Calculated properties

Compound  Symmetry  Case  Method  Remark  Result
Gd-doped polar orthorhombic ZrO2 (Pca2₁) with Gd on 6.25% of cation sites and charge-compensating vacancies on 1.56% of O sites  -  +1% biaxially strained (001) film, disorder represented by a single Zr30Gd2O63 SQS, concerted polarization flip, polar and spacer layers exchanging roles  HSE06 on r²SCAN+rVV10 geometries  4f levels left out  computed band gap (at the transition state) 5.4 eV
Mg/Zr co-substituted wurtzite AlN with cation-site fractions of 16.7% Mg and 16.7% Zr  -  (0001) thin film under +1% biaxial strain, one quasirandom Al32Mg8Zr8N48 supercell  r²SCAN+rVV10  the same calculation in HSE06 missed its lab check  computed band gap (counting any defect levels) 2.3 eV
an antiparallel bilayer of PtSe2 in AbC AcB stacking  -  sites lettered from the bottom, anions in capitals  HSE06 on r²SCAN+rVV10 geometries  not checked against measurements  computed band gap 1.2 eV
Ca2ZrO4  #61  -  DD-PBE0 on r²SCAN+rVV10 geometries  -  computed band gap 6.3 eV
Ce-substituted polar orthorhombic ZrO2 (12.5% of cation sites) with plane-by-plane dopant filling of adjacent cation planes normal to the Pca2_1 c axis  -  fully relaxed Zr28Ce4O64 supercell  HSE06 on r²SCAN+rVV10 geometries  not checked against measurements  computed band gap (counting any defect levels) 3.9 eV
In-substituted wurtzite Al0.75Sc0.25N (8.33% cation-site substitution)  -  no applied stress, one SQS realization with cell contents Al32Sc12In4N48  r²SCAN+rVV10  the same calculation in HSE06 missed its lab check  computed band gap (counting any defect levels) 3.7 eV
B3 (zinc blende) AlN containing 18.8 at.% substitutional Zn (cation-site basis) and 6.25% compensating V_N (N-site basis)  -  no applied stress, one SQS realization with cell contents Al39Zn9N45  HSE06 on r²SCAN+rVV10 geometries  this method missed its lab check  computed band gap (counting any defect levels) 2.1 eV
charge-compensated Zn-doped tetragonal ZrO2 (P42/nmc) with Zn on 3.12% of cation sites and vacancies on 1.56% of O sites  -  Zr31ZnO63 SQS supercell, one configuration, matched to the polar phase's (111) plane at 0% biaxial strain, own lowest-energy orientation  HSE06 on r²SCAN+rVV10 geometries  not checked against measurements  computed band gap (counting any defect levels) 5.6 eV
Ce-substituted Pca2₁ HfO2, 6.25% of cation sites  -  (111) thin film under +1% biaxial strain, one quasirandom Hf30Ce2O64 supercell  r²SCAN+rVV10  not checked against measurements  computed band gap (counting any defect levels) 2.3 eV
layered hexagonal (held flat) Al0.67Sc0.33N with Si on 12.5% of the cation sites and compensating vacancies on 4.17% of the cation sites  -  stress-free, one quasi-random Al24Sc16Si6N48 cell  DFT (PBEsol)  the same calculation in HSE06 missed its lab check  computed band gap (counting any defect levels) 1.8 eV
180° domain boundary on (21-30) in wurtzite AlP  -  IDB* with kinks 2.5 u.c. apart, migration step = shift of the existing kinks, +3% biaxial strain ⊥ c  r²SCAN+rVV10  not checked against measurements; small changes of the gap are unreliable  computed band gap (of a single domain, on the supercell's k-mesh) 2.0 eV; computed band gap (with the walls, on the supercell's k-mesh) 1.9 eV; valence band edge relative to a single domain's 0.07 eV; conduction band edge relative to a single domain's 0.00 eV
Sn-doped SrTiO3 perovskite (4 Sn replacing Ti per 8 f.u.)  -  one quasi-random cell, stress-free, space group Cc  DD-PBE0 on r²SCAN+rVV10 geometries  not checked against measurements  computed band gap 4.6 eV
tetragonal (P42/nmc) HfO2 with Zr on 50% of the cation sites, the dopants occupying adjacent cation planes in turn, normal to the c axis of the polar phase  -  fully relaxed Hf16Zr16O64 supercell  DFT (PBEsol)  -  computed band gap (counting any defect levels) 4.2 eV
charge-compensated Ga-doped tetragonal Hf0.5Zr0.5O2 (P42/nmc) with Ga on 12.5% of cation sites and vacancies on 3.12% of O sites  -  no applied stress, one SQS realization with cell contents Hf14Zr14Ga4O62  HSE06 hybrid DFT  not checked against measurements; the tetragonal cell is distorted, and is tetragonal only on average  computed band gap (counting any defect levels) 5.4 eV
V-substituted orthorhombic Pca2_1 HfO2 (V on 12.5% of cation sites) compensated by vacancies on 3.12% of cation sites  -  no applied stress, one SQS realization with cell contents Hf27V4O64  HSE06 on r²SCAN+rVV10 geometries  not checked against measurements  computed band gap (counting any defect levels) 3.4 eV
Ca/Ta co-substituted wurtzite GaN with cation-site fractions of 25% Ca and 12.5% Ta  -  zero pressure, single Ga30Ca12Ta6N48 SQS realization, uniform (no nucleation or domain walls) switching through the layered hexagonal structure  HSE06 on r²SCAN+rVV10 geometries  -  computed band gap (at the transition state) 2.3 eV
charge-compensated Sb-doped tetragonal ZrO2 (P42/nmc) with Sb on 6.25% of cation sites and vacancies on 1.56% of O sites  -  no applied stress, one SQS realization with cell contents Zr30Sb2O63  HSE06 hybrid DFT  not checked against measurements; the tetragonal cell is distorted, and is tetragonal only on average  computed band gap (counting any defect levels) 4.1 eV
rock-salt-structured MgO with Mg-site Be substitution (4 in 16 f.u.)  -  single SQS, (111) film under -2% biaxial strain, space group P1  HSE06 on r²SCAN+rVV10 geometries  not checked against measurements; for one orientation of the dopants  computed band gap 6.5 eV
polar orthorhombic (Pca21) ZrO2 with Be on 3.12% of the cation sites and compensating vacancies on 1.56% of the O sites  -  stress-free, one quasi-random Zr31BeO63 cell, uniform polarization reversal with the polar and spacer layers swapping roles  HSE06 on r²SCAN+rVV10 geometries  -  computed band gap (at the transition state) 5.5 eV
monoclinic HfO2 (P21/c)  -  ε_xx = ε_yy = -1% referred to the polar phase's (011) plane, this phase's own lowest-energy orientation  HSE06 on r²SCAN+rVV10 geometries  not checked against measurements  computed band gap 6.0 eV
α-PbO2-type TiO2 with 2 In for Ti and 2 F for O in 8 formula units  -  lowest arrangement found, stress-free, space group P-1  HSE06 on r²SCAN+rVV10 geometries  not checked against measurements; the α-PbO2-type cell's phonons weren't tested  computed band gap 4.6 eV
non-polar orthorhombic (Pbcn) HfO2 with Y on 3.12% of the cation sites, Gd on 3.12% of the cation sites and compensating vacancies on 1.56% of the O sites  -  stress-free, one quasi-random Hf30YGdO63 cell  r²SCAN+rVV10  not checked against measurements; 4f levels left out  computed band gap (counting any defect levels) 3.9 eV
180° domain wall of (010) orientation in ZrO2 in its polar orthorhombic Pca2_1 structure  -  with the tetragonal pattern reversed and the polar layers shifted by half a cell, strained across the polar axis by -1.5% along a and 0% along b  r²SCAN+rVV10  not checked against measurements  computed band gap (of a single domain, on the supercell's k-mesh) 4.4 eV; computed band gap (with the walls, on the supercell's k-mesh) 4.3 eV; valence band edge relative to a single domain's 0.07 eV; conduction band edge relative to a single domain's -0.09 eV
charge-compensated Gd-doped tetragonal HfO2 (P42/nmc) with Gd on 6.25% of cation sites and vacancies on 1.56% of O sites  -  Hf30Gd2O63 SQS supercell, one configuration, matched to the polar phase's (111) plane at -1% biaxial strain, own lowest-energy orientation  HSE06 on r²SCAN+rVV10 geometries  not checked against measurements; the tetragonal cell is distorted, and is tetragonal only on average; 4f levels left out  computed band gap (counting any defect levels) 6.0 eV
Ca-doped polar orthorhombic HfO2 (Pca2₁) with Ca on 6.25% of cation sites and charge-compensating vacancies on 3.12% of O sites  -  (111) thin film under +2% biaxial strain, one quasirandom Hf30Ca2O62 supercell  HSE06 on r²SCAN+rVV10 geometries  not checked against measurements  computed band gap (counting any defect levels) 5.2 eV
Mg/Zr co-substituted wurtzite AlN with cation-site fractions of 12.5% Mg and 12.5% Zr  -  no applied stress, one SQS realization with cell contents Al36Mg6Zr6N48  DFT (PBEsol)  the same calculation in HSE06 missed its lab check  computed band gap (counting any defect levels) 1.9 eV
charge-compensated Ga-doped tetragonal ZrO2 (P42/nmc) with Ga on 12.5% of cation sites and vacancies on 3.12% of O sites  -  no applied stress, one SQS realization with cell contents Zr28Ga4O62  HSE06 on r²SCAN+rVV10 geometries  not checked against measurements; the tetragonal cell is distorted, and is tetragonal only on average  computed band gap (counting any defect levels) 5.3 eV
polar orthorhombic (Pca21) ZrO2 with Ti on 6.25% of the cation sites  -  clamped to the polar phase's (111) plane at -2% biaxial strain, in its own lowest orientation, one quasi-random Zr30Ti2O64 cell  HSE06 on r²SCAN+rVV10 geometries  not checked against measurements  computed band gap (counting any defect levels) 4.7 eV
an antiparallel bilayer of CdI2-type CaCl2 on InSe in AbbA BaC stacking  -  sites lettered from the bottom, anions in capitals, strained to a common lattice  rev-vdW-DF2  not checked against measurements  computed band gap 1.5 eV
untwisted double-layer WSe2 with staggered AbA BcB stacking order  -  stacking sequence read from the bottom up, capital letters denote anions  rev-vdW-DF2  not checked against measurements  computed band gap 1.3 eV
wurtzite-type Al0.67Sc0.33N with charge-balanced vacancy concentrations of 2.08% on the cation sublattice and 2.08% on the N sublattice  -  no applied stress, one SQS realization with cell contents Al31Sc16N47  HSE06 on r²SCAN+rVV10 geometries  this method missed its lab check  computed band gap (counting any defect levels) 2.4 eV
Mg/Ti co-substituted wurtzite GaN with cation-site fractions of 4.17% Mg and 4.17% Ti  -  no applied stress, one SQS realization with cell contents Ga44Mg2Ti2N48  r²SCAN+rVV10  the same calculation in HSE06 missed its lab check  computed band gap (counting any defect levels) 2.5 eV